Computed values

- InS3Sc [No. 161]: LDA average volume per atom 20.8 Å³/atom
- MgPb2SnSeS3 [Pm]: BLYP (remark: doubtful: this method may have relaxed the cell to another structure than the given one) enthalpy of mixing ΔH_mix from the P2/m end members MgPb2SnS4 and MgPb2SnSe4 -9.74 meV atom⁻¹